DFT results

r2SCAN+U predicts that monoclinic Cr2 O7 P2 [#12] has a ΔE_hull of 45 meV atom⁻¹ and a D_calc of 3.58 g/cm^3. r2SCAN gives orthorhombic Hf1 Si1 Zr1 [#69] a C44 of 87.8 GPa, a C55 of 125 GPa and a C66 of 122 GPa. r2SCAN+SOC predicts that monoclinic C11H14N2O5 [#4] has an energy separation of the spin-split valence bands of 0.00 meV and a spin splitting ΔCB of 0.00 meV. r2SCAN shifted to the HSE06 gap gives BeS [R3m] a RI (long-wavelength limit) of 2.22, a clamped-ion dielectric permittivity ε(∞) of 4.93, a n(589 nm) of 2.28, an optical birefringence (λ → ∞) of 0.003, a birefringence at a wavelength of 589 nm of 0.003 and an Abbe number of 33.